DFT results

the study of adsorption in HSE06+D4 (starting from r2SCAN's structures) gives the (101) surface of CsIn3O5 [Pnma] an E_ads of NH₃ (HSE06+D4) of -0.75 eV.